Calculated properties

bare AlN(101̄0) surface, ordered monolayer of the thiol C6HF5S (R-SH → RS* + H*, R = pentafluorophenyl, H* on a surface anion), 4.32 molecules per nm², 2 per cell by rev-vdW-DF2 (remark: this kind of calculation missed its lab check) -> adlayer thickness from the outermost atom of the uncoated surface to that of the adsorbates, disregarding hydrogen 7.4 Å
uncovered (101̄0) surface of hexagonal wurtzite-type ZnO, ordered monolayer of the alcohol C8H18O (R-OH → RO* + H*, R = octyl, H* on a surface anion), 3.98 molecules per nm², 2 per cell by rev-vdW-DF2 (remark: this kind of calculation missed its lab check; protons moved, so the layer isn't quite the equation's product) -> adlayer thickness from the outermost atom of the uncoated surface to that of the adsorbates, disregarding hydrogen 8.4 Å
bare TiN(100) surface, ordered monolayer of the carboxylic acid C19H38O2 (R-COOH → RCOO* + ½ H2, R = octadecyl), 3.2 molecules per nm², 2 per cell by rev-vdW-DF2 (remark: this kind of calculation missed its lab check) -> adlayer thickness from the outermost atom of the uncoated surface to that of the adsorbates, disregarding hydrogen 15.7 Å
bare GaN(10-10), ordered monolayer of the carboxylic acid C9H18O2 (R-COOH → RCOO* + H*, R = octyl, H* on a surface anion), 4.06 molecules per nm², 2 per cell by rev-vdW-DF2 (remark: this kind of calculation missed its lab check) -> adlayer thickness from the outermost atom of the uncoated surface to that of the adsorbates, disregarding hydrogen 10.0 Å